Calculated properties

1. WMoS₂Te₂ (Cm): rev-vdW-DF2 computed band gap 0.84 eV
2. TbYAl₄ (P6/mmm): DFT-PBEsol DOS near E_F (about ±0.2 eV) 1.563 states/eV per atom, degree of spin polarisation around E_F -73.10 %, largest local spin magnetic moment μ_spin 5.965 Bohr magnetons